Calculated properties

Formula & Symmetry & Method & Result \\
\hline
orthorhombic AgSnTeSe$_{4}$ & #74 & r2SCAN+rVV10 & elastic stiffness C44 20.4 GPa; elastic stiffness C55 14.2 GPa; elastic stiffness C66 7.3 GPa \\
orthorhombic Zr$_{3}$AlC & #63 & r2SCAN & elastic stiffness C11 261 GPa; elastic stiffness C12 85.4 GPa; elastic stiffness C13 72.4 GPa; elastic stiffness C22 206 GPa; elastic stiffness C23 76.2 GPa; elastic stiffness C33 274 GPa \\
tetragonal Zr$_{2}$TiAgC & #123 & r2SCAN & elastic stiffness C11 324 GPa; elastic stiffness C12 55.0 GPa; elastic stiffness C13 68.9 GPa; elastic stiffness C33 305 GPa; elastic stiffness C44 81.5 GPa; elastic stiffness C66 76.0 GPa \\
monoclinic Zr$_{3}$Mn$_{8}$Al & #8 & r2SCAN & elastic stiffness C44 58.9 GPa; elastic stiffness C55 56.9 GPa; elastic stiffness C66 60.7 GPa; elastic stiffness C15 5.5 GPa; elastic stiffness C25 -8.9 GPa; elastic stiffness C35 8.0 GPa \\
KTh2(PO4)3 & C2/c & r2SCAN & elastic stiffness C44 46.2 GPa; elastic stiffness C55 52.5 GPa; elastic stiffness C66 34.6 GPa; elastic stiffness C15 1.7 GPa; elastic stiffness C25 7.5 GPa; elastic stiffness C35 0.9 GPa \\
monoclinic AgUVO$_{6}$ & #14 & r2SCAN & elastic stiffness C44 41.4 GPa; elastic stiffness C55 17.4 GPa; elastic stiffness C66 13.1 GPa; elastic stiffness C15 -22.3 GPa; elastic stiffness C25 -16.8 GPa; elastic stiffness C35 -24.8 GPa \\
tetragonal Cu$_{6}$TaVTe$_{8}$ & #115 & r2SCAN+rVV10 & elastic stiffness C11 70.0 GPa; elastic stiffness C12 20.7 GPa; elastic stiffness C13 22.7 GPa; elastic stiffness C33 67.7 GPa; elastic stiffness C44 24.4 GPa; elastic stiffness C66 22.3 GPa \\
monoclinic C$_{7}$H$_{5}$O$_{2}$I & #4 & r2SCAN+rVV10 & elastic stiffness C11 14.6 GPa; elastic stiffness C12 10.4 GPa; elastic stiffness C13 8.3 GPa; elastic stiffness C22 22.4 GPa; elastic stiffness C23 16.4 GPa; elastic stiffness C33 31.6 GPa \\
C16H12N2O5Zn & P21 & r2SCAN+rVV10 & elastic stiffness C11 23.6 GPa; elastic stiffness C12 2.8 GPa; elastic stiffness C13 18.2 GPa; elastic stiffness C22 20.6 GPa; elastic stiffness C23 12.7 GPa; elastic stiffness C33 36.8 GPa \\
tetragonal MgNiPt$_{2}$ & #123 & r2SCAN & elastic stiffness C11 263 GPa; elastic stiffness C12 144 GPa; elastic stiffness C13 150 GPa; elastic stiffness C33 226 GPa; elastic stiffness C44 107 GPa; elastic stiffness C66 125 GPa \\
monoclinic BaSrPt & #12 & r2SCAN+rVV10 & elastic stiffness C46 -5.8 GPa \\
triclinic Sr$_{2}$LaWO$_{6}$ & #2 & r2SCAN+U & elastic stiffness C44 53.6 GPa; elastic stiffness C55 42.6 GPa; elastic stiffness C66 65.4 GPa; elastic stiffness C14 0.5 GPa; elastic stiffness C15 6.3 GPa; elastic stiffness C16 -1.1 GPa \\
HfZr3N4 & Pm-3m & r2SCAN & elastic stiffness C11 572 GPa; elastic stiffness C12 117 GPa; elastic stiffness C44 128 GPa \\
monoclinic Cr$_{2}$Se$_{3}$ & #12 & r2SCAN & elastic stiffness C46 -1.6 GPa \\
orthorhombic Sc$_{4}$Sb$_{3}$S & #65 & r2SCAN & elastic stiffness C44 36.3 GPa; elastic stiffness C55 69.6 GPa; elastic stiffness C66 34.8 GPa \\
C24H30Dy2O18P6 & P-1 & r2SCAN+rVV10 & elastic stiffness C11 28.9 GPa; elastic stiffness C12 13.0 GPa; elastic stiffness C13 9.0 GPa; elastic stiffness C22 30.6 GPa; elastic stiffness C23 13.9 GPa; elastic stiffness C33 48.3 GPa \\
Ga2Te3 & P21/c & r2SCAN+rVV10 & elastic stiffness C11 61.0 GPa; elastic stiffness C12 13.8 GPa; elastic stiffness C13 7.1 GPa; elastic stiffness C22 28.9 GPa; elastic stiffness C23 12.0 GPa; elastic stiffness C33 25.7 GPa \\
Fe2Pd6B & Fm-3m & r2SCAN & elastic stiffness C11 248 GPa; elastic stiffness C12 143 GPa; elastic stiffness C44 60.5 GPa \\
hexagonal Hf$_{3}$CuAl$_{3}$Ge$_{2}$ & #189 & r2SCAN & elastic stiffness C11 218 GPa; elastic stiffness C12 102 GPa; elastic stiffness C13 88.9 GPa; elastic stiffness C33 225 GPa; elastic stiffness C44 98.9 GPa \\
AgCuF4 & C2/c & r2SCAN & elastic stiffness C44 16.2 GPa; elastic stiffness C55 18.8 GPa; elastic stiffness C66 25.2 GPa; elastic stiffness C15 1.1 GPa; elastic stiffness C25 -2.4 GPa; elastic stiffness C35 0.4 GPa \\
CrI3 & R-3 & r2SCAN+U+rVV10 & elastic stiffness C15 -1.8 GPa \\
C18H10CuN4O4 & P-1 & r2SCAN+rVV10 & elastic stiffness C45 -7.2 GPa; elastic stiffness C46 -1.6 GPa; elastic stiffness C56 1.9 GPa \\
monoclinic Na$_{4}$ReN$_{3}$ & #9 & r2SCAN & elastic stiffness C46 7.3 GPa \\
monoclinic Sr$_{5}$LaTe$_{6}$ & #12 & r2SCAN+rVV10 & elastic stiffness C44 35.4 GPa; elastic stiffness C55 35.1 GPa; elastic stiffness C66 25.5 GPa; elastic stiffness C15 -13.6 GPa; elastic stiffness C25 13.9 GPa; elastic stiffness C35 0.1 GPa \\
hexagonal CrV$_{3}$S$_{8}$ & #187 & r2SCAN+rVV10 & elastic stiffness C11 190 GPa; elastic stiffness C12 59.2 GPa; elastic stiffness C13 11.6 GPa; elastic stiffness C33 38.8 GPa; elastic stiffness C44 11.2 GPa \\
triclinic LiVO(PO$_{4}$) & - & r2SCAN+U & elastic stiffness C11 128 GPa; elastic stiffness C12 59.6 GPa; elastic stiffness C13 82.6 GPa; elastic stiffness C22 149 GPa; elastic stiffness C23 52.9 GPa; elastic stiffness C33 180 GPa \\
PdAuSb4 & P21/c & r2SCAN & elastic stiffness C11 161 GPa; elastic stiffness C12 50.9 GPa; elastic stiffness C13 51.2 GPa; elastic stiffness C22 160 GPa; elastic stiffness C23 51.4 GPa; elastic stiffness C33 160 GPa \\
Ga2GeO5 & Pnnm & r2SCAN & elastic stiffness C44 56.8 GPa; elastic stiffness C55 53.6 GPa; elastic stiffness C66 81.3 GPa \\
tetragonal NbPd$_{2}$Zn$_{3}$ & #123 & r2SCAN & elastic stiffness C11 235 GPa; elastic stiffness C12 106 GPa; elastic stiffness C13 145 GPa; elastic stiffness C33 173 GPa; elastic stiffness C44 101 GPa; elastic stiffness C66 53.5 GPa \\
hexagonal Tl$_{5}$V$_{3}$Cl$_{12}$ & #189 & r2SCAN+U+rVV10 & elastic stiffness C11 39.0 GPa; elastic stiffness C12 28.0 GPa; elastic stiffness C13 18.3 GPa; elastic stiffness C33 53.3 GPa; elastic stiffness C44 14.4 GPa \\
Fe(SeO4)F & P-1 & r2SCAN+U & elastic stiffness C45 -11.5 GPa; elastic stiffness C46 -6.9 GPa; elastic stiffness C56 4.9 GPa \\
monoclinic Ag$_{3}$TeSe$_{2}$ & #11 & r2SCAN+rVV10 & elastic stiffness C44 6.0 GPa; elastic stiffness C55 7.8 GPa; elastic stiffness C66 11.6 GPa; elastic stiffness C15 2.8 GPa; elastic stiffness C25 5.0 GPa; elastic stiffness C35 -3.8 GPa \\